Simulation summary

compound & symmetry & case & theory & N(E) within ~0.2 eV of E$_{F}$ [states/eV per atom] \\
\hline
copper tin phosphide Cu$_{2}$SnP$_{2}$ & No. 164 & (10-11) slab, film thickness 8.8 Å & r²SCAN+D3(BJ) & 0.426 \\